Simulation summary

1. orthorhombic Y2MoCo2 intermetallic (space group Immm): vdW-DF-cx average DOS within approximately ±0.2 eV of the Fermi level 0.883 states/eV per atom
2. LaAu4Al3 (space group P4/mmm): PBEsol average DOS within approximately ±0.2 eV of the Fermi level 0.542 states/eV per atom, Hill shear modulus 28.69 GPa, E_VRH 78.93 GPa, C11 146.7 GPa, C12 66.50 GPa, C13 91.13 GPa
3. tetragonal gadolinium cuprate (Gd2CuO4) (space group I4/mmm), at 4 GPa: PBEsol average DOS within approximately ±0.2 eV of the Fermi level 0.118 states/eV per atom, spin polarization ratio near the Fermi energy 18.21 %, max. atomic spin moment m_s 6.770 Bohr magnetons
4. merenskyite (palladium ditelluride): LDA average DOS within approximately ±0.2 eV of the Fermi level 0.489 states/eV per atom, Fermi velocity averaged over the Fermi surface 6.425 10⁵ m/s
5. tetragonal TaW4 intermetallic (space group I4/m): LDA average DOS within approximately ±0.2 eV of the Fermi level 0.378 states/eV per atom
6. tetragonal CrAu8 intermetallic (space group I4/mmm): rMS-RPBEl average DOS within approximately ±0.2 eV of the Fermi level 0.330 states/eV per atom, spin polarization ratio near the Fermi energy -5.03 %, max. atomic spin moment m_s 3.791 Bohr magnetons
7. Ba2PtIrSb2 (space group P-6m2): HSE06 average DOS within approximately ±0.2 eV of the Fermi level 0.605 states/eV per atom, Hill shear modulus 25.08 GPa, E_VRH 66.93 GPa, C11 135.3 GPa, C12 90.86 GPa, C13 30.83 GPa
8. tetragonal Cu3AsTe4 (space group I-42m): optB88-vdW average DOS within approximately ±0.2 eV of the Fermi level 0.391 states/eV per atom